## hexagonal WO3 (P6/mmm)
PET-MAD-S 1.6 (machine-learned potential) results
total energy with respect to the Pm$\bar{3}$m structure: -2.75 meV/atom